G0W0@ωB97X-D3(BJ)//ωB97X-D3(BJ) gives gaseous SiMe2(tBu) (name: (tert-butyl)dimethylsilicon) (remark: not checked against measurements) a binding energy of occupied level 13 (counted from the highest, with levels of like energy grouped) of 18.3 eV, a binding energy of occupied level 14 (counted from the highest, with levels of like energy grouped) of 22.1 eV, a binding energy of occupied level 15 (counted from the highest, with levels of like energy grouped) of 22.6 eV and a binding energy of occupied level 16 (counted from the highest, with levels of like energy grouped) of 25.2 eV. HSE06 gives Mg on C's site next to S on C's site in C (Fd-3m) (in its lowest form at each charge) a transition level above valence band (+1/0) of 1.04 eV, a pressure coefficient of the transition level's height above the valence band (+1/0) of 5 meV/GPa and a pressure coefficient of the transition level's depth below the conduction band (+1/0) of 1 meV/GPa. ωB97M-V//r2SCAN+rVV10 predicts that the reaction Ga* + 3 F* + C2H6(g) → Ga vacancy + GaF2(C2H5)(g) + HF(g) at a top Ga atom (originally bonded to 5 F) on glassy GaF₃ (periodic surface cell, 1.39 nm² in area) (remark: r2SCAN+rVV10 missed its lab check on which materials etch; one site of one small amorphous model) has an overall reaction energy per atom removed of 3.52 eV. ωB97M-V/SMD//B3LYP-D4 predicts that the H₃PO₄-assisted hydrolysis of the Si-H bond of Si(OSiH₃)(SiH₃)₂-H in aqueous solution (cluster model of silicon's native oxide) (3 extra explicit H2O, [etchant] = 1 M, associative pathway) (remark: this method missed its lab check) has a Gibbs energy of the reactant complex relative to the separated reactants (25 °C) of 25.8 kJ/mol, a Gibbs energy of the first transition state relative to the separated reactants (Si-O forms, 25 °C) of 88.5 kJ/mol, a Gibbs energy of the first intermediate relative to the separated reactants (adduct, 25 °C) of 80.5 kJ/mol, a Gibbs energy of the second intermediate relative to the separated reactants (adduct, 25 °C) of 94.0 kJ/mol, a Gibbs energy of the third transition state relative to the separated reactants (Si-H breaks and 2 H transfers, 25 °C) of 104.2 kJ/mol and a Gibbs energy of the product complex relative to the separated reactants (25 °C) of -42.7 kJ/mol. HSE06-D3(BJ)//r2SCAN+rVV10 gives the reaction Mn(THF)2* + 2 Cl* → Mn vacancy + MnCl2(THF)2(g) at a top Mn atom (originally bonded to 5 Cl) on MnCl2(10-14) (1.58 nm² cell) (remark: not checked against measurements; a state may be metastable) a desorption energy of the etch product of 2.62 eV. ωB97M-V/C-PCM//B3LYP-D4 gives the aqueous cleavage of the Si-O bond of Si(OSiH3)(OH)2-OSiH3 (a cluster model of SiO2) by water (2 further explicit waters, in pure water, associative path) (remark: this method missed its lab check) a Gibbs energy of the reactant complex relative to the separated reactants (25 °C) of 14.8 kJ/mol, a Gibbs energy of the first transition state relative to the separated reactants (Si-O forms, 25 °C) of 58.2 kJ/mol, a Gibbs energy of the first intermediate relative to the separated reactants (adduct, 25 °C) of 55.4 kJ/mol, a Gibbs energy of the second intermediate relative to the separated reactants (adduct, 25 °C) of 98.1 kJ/mol and a Gibbs energy of the product complex relative to the separated reactants (25 °C) of 30.7 kJ/mol. r2SCAN+rVV10 predicts that a gain peak (mostly the rock of CH3 bonded to N; the lower in wavenumber of 2 such) in the infrared difference spectrum (after less before, reacting groups only, field normal to the surface, 20 cm-1 line width) of the step SiMe3(NMe2) → SiMe3* + NMe2* on bare Al(111) (1.1 nm² cell) (remark: such values missed their lab check in r2SCAN+rVV10; the product may have lower forms) has a harmonic wavenumber of 1136 cm-1. G0W0@ωB97X-D3(BJ)//ωB97X-D3(BJ) gives gaseous SiMe(NC4H8) (name: methyl(pyrrolidino)silicon) a binding energy of occupied level 7 (counted from the highest, with levels of like energy grouped) of 14.0 eV, a binding energy of occupied level 8 (counted from the highest, with levels of like energy grouped) of 14.4 eV, a binding energy of occupied level 9 (counted from the highest, with levels of like energy grouped) of 15.0 eV, a binding energy of occupied level 10 (counted from the highest, with levels of like energy grouped) of 16.7 eV, a binding energy of occupied level 11 (counted from the highest, with levels of like energy grouped) of 17.3 eV and a binding energy of occupied level 12 (counted from the highest, with levels of like energy grouped) of 19.5 eV. transition-state theory on PBEsol gives one In adatom at the A step of Pt(111), the step with a square microfacet (remark: the same calculation in r2SCAN+rVV10 missed its lab check on barriers) a rate per path of hopping on the terrace (25 °C) of 2.5e+10 s⁻¹ and a rate per path of hopping on the terrace (100 °C) of 5.5e+10 s⁻¹. PBEsol on HSE06 geometries gives F in an interstitial position complexed with vanadium replacing Si in 4H-SiC (P6₃mc, hexagonal) (4H polytype, charge -1, spin 1/2, on the hexagonal site of Si, about Cs symmetry, nucleus: V with 1 F at 1.89 Å and 4 C at 1.99 to 2.03 Å, part of the defect and with the most spin) (remark: transition-metal guests' couplings missed their lab check; a mean over unlike nuclei or directions; the orbital term is left out, and may be large) an isotropic ⁵¹V hyperfine coupling a of -65.5 MHz and an axial ⁵¹V hyperfine coupling b (A∥ = a + 2b) of -74.5 MHz. DD-PBE0 gives O vacancy in amorphous Ga–Zn–O with a cation ratio Ga:Zn of 5:1 (number of atoms: 174, sample index: 4) (remark: a learned potential made the glass; not checked against measurements) a transition level below conduction band (+2/0, between each charge's most stable site) of 1.07 eV. PBEsol on HSE06 geometries gives the point defect Hg_{Ti} in tetragonal TiSrO₃ (I4/mcm, tetragonal) (charge -1, spin 1/2, about C1 symmetry, nucleus: Sr with 11 O at 2.54 to 2.91 Å, 3.41 Å from the atom with the most spin, mean of 2 alike) (remark: this charge is never the stable one; some of the distortion may be the host's own; the isotropic part lacks core polarization) an isotropic ⁸⁷Sr hyperfine coupling a of 1.00 MHz and an axial ⁸⁷Sr hyperfine coupling b (A∥ = a + 2b) of 0.01 MHz. HSE06-D3(BJ)//r2SCAN+rVV10 gives the etch step (*N)SiF3 + HF(g) → *NH + SiF4(g) (HF breaking the last Si-N back bond, with a neighbouring group of the surface as the proton's relay; once the site has reacted with 2 HF) on amorphous Si₃N₄ substrate covered with NH₂ at 4.3 per nm² and NH at 4.3 per nm² (Si site with initial Si-F bond lengths of 1.57, 1.58 and 1.59 Å and Si-N of 1.68 Å, cleavage of the 1.68 Å bond, 1.16 nm² surface cell) (remark: its edge-sharing tetrahedra may be unusually reactive; one patch of a glass that a learned potential made; one site of one small amorphous model; the reference surface relaxed to a lower form; the surface is metastable, as it has a lower form) a calculated gap of the thin slab with its surface states (after the step, with any gaseous product gone) of 4.48 eV, a highest occupied level of the slab (after the step, with any gaseous product gone, relative to vacuum) of -5.31 eV and a lowest unoccupied level of the slab (after the step, with any gaseous product gone, relative to vacuum) of -0.82 eV. rev-vdW-DF2 gives OCCH₂CO adsorbed on the Ir (100) facet (remark: this method missed its lab check) a formation energy (against H2O(g), CH4(g) and H2(g)) of 3.09 eV. scalar-relativistic PBE0 predicts that an isolated pair of neutral Tc and Re atoms (lowest electronic state found, relative to the separate atoms) (remark: not checked against measurements; lacks spin-orbit coupling, which matters here) has an interaction energy (1.1 Å apart) of 132.0 eV, an interaction energy (1.2 Å apart) of 77.80 eV, an interaction energy (1.3 Å apart) of 44.44 eV, an interaction energy (1.4 Å apart) of 24.13 eV, an interaction energy (1.5 Å apart) of 11.98 eV and an interaction energy (1.6 Å apart) of 4.834 eV. rev-vdW-DF2 on r2SCAN+rVV10 geometries gives one Y atom on substrate-free monolayer 1H-MoSe₂ with a Mo-centred vacancy complex that includes all six Se neighbours, three from each face (remark: not checked against measurements; the empty opening is metastable; leaving the opening costs more; this method shows no barrier at that structure) a barrier to pass through the sheet from where it lands of -0.02 eV. PBEsol predicts that the band of the O-H stretch of weakly hydrogen-bonded OH bonded to Si (the lower in wavenumber of 2 such; 2 modes per cell) at the reacting site before the step O-H* + HfBr4 → O-HfBr3* + HBr on α-cristobalite SiO2(101) with 4.9 single silanols per nm² (1.6 nm² cell) has a mean length of the stretching bonds of 0.985 Å. r2SCAN molecular dynamics predicts that the recoil ejection of Mo from the surface of (100)-oriented molybdenum with 7.6 × 10¹⁴ nitrogen atoms/cm² added to its bare surface (single MD trajectory, 7.991 eV outward normal recoil of Mo (9 Mo-Mo, 4 Mo-N surface bonds, depth 0.35 Å below the top atom), cell area 0.79 nm², 0 K) has a rise of the Mo (at 155.66 fs) of 3.52 Å and a rise of the Mo (at 197.76 fs) of 4.01 Å. r2SCAN+rVV10 gives the reaction OH* + EtOH → OEt* + H2O (surface group's replacement) on hydroxylated monoclinic HfO2(-111), with 2.3 terminal OH and 2.3 bridging OH per nm² (1.31 nm² cell) (remark: not checked against measurements; the barrier may be largely the molecule's release from another site; the saddle covers only part of the step) an activation barrier (from the adsorbed state) of 0.38 eV, a transition-state energy (relative to the separated reactants) of -1.14 eV, a reverse barrier (from the adsorbed products) of 0.09 eV and an overall barrier (largest rise from any state to a later one, desorption included) of 1.45 eV. r2SCAN+rVV10 gives the band of the symmetric Si-C stretch of CH3 bonded to Si (one mode per cell) at the reacting site after the step SiMe3(NMe2) → SiMe3* + NMe2* on bare (110) surface of InP (computational cell 1.5 nm² in area) (remark: the product may have lower forms) a mean length of the stretching bonds of 1.868 Å and a Cartesian force constant between the bond's two atoms (along the bond) of 14.3 eV/Å². rev-vdW-DF2//r2SCAN+rVV10 gives the removal of one surface atom as Au(g) on I-adsorbed Au(100) (θ = 0.7 I/nm², initially adsorbate-free surface) (periodic surface cell, 1.34 nm² in area) (remark: not checked against measurements; an upper bound) a removal energy (at the easiest site found, with any ligands taken from the surface) of 3.62 eV. HSE06 predicts that the Ti_{Mg}–N_{O} pair in periclase (MgO) (ground-state configuration in each charge state) (remark: the supercell may bias an open shell's anisotropy; not checked against measurements) has a lowest principal value of the elastic dipole (positive if it expands the crystal) (charge 0) of 2.9 eV, a middle principal value of the elastic dipole (positive if it expands the crystal) (charge 0) of 4.7 eV and a highest principal value of the elastic dipole (positive if it expands the crystal) (charge 0) of 4.7 eV. r2SCAN on HSE06 geometries gives the La_{Zr}–La_{Hf} pair in ZrHfO₄ (Pc, monoclinic) (polar orthorhombic phase, Hf and Zr in alternate (001) planes, charge -1, spin 1/2, about C1 symmetry, nucleus: La with 8 O at 2.21 to 3.02 Å, part of the defect, 4.71 Å from the atom with the most spin) (remark: this charge is never the stable one; the defect's images may have set the spin's place) a net spin on the atom (in its Voronoi cell) of 0.009 electrons. RPBE//rev-vdW-DF2 predicts that the reaction of 3 MoI₄, 13 SiCl₄ and 8 H₂, all gaseous, to give solid Mo₃Si plus 12 SiCl₃I and 16 HCl in the gas phase (remark: this method missed its lab check, putting depositions too far uphill) has an electronic reaction energy of 6.55 eV, a reaction free energy with each gas at 1 bar (200 °C) of 3.12 eV, a reaction free energy with each gas at 1 bar (300 °C) of 2.39 eV and a reaction free energy with each gas at 1 bar (400 °C) of 1.68 eV.